Computed values

tetragonal Zr2Ni (101) (I4/mcm, #140), 8.0 Å thick
functional: DFT (r2SCAN)
WF: 3.49 eV

rhombohedral Sc2CO (10-10) (R-3m, #166), 5.6 Å thick
functional: DFT (r2SCAN)
WF: 3.81 eV

rhombohedral NbSTe (R3m, #160), atomically thin sheet, thickness of 2 layers
functional: rSCAN
remark: doubtful
WF: 5.06 eV

hexagonal LiMg2 (0001) (P6_3/mmc, #194), 15.1 Å thick
functional: r²SCAN+D3(BJ)
WF: 3.93 eV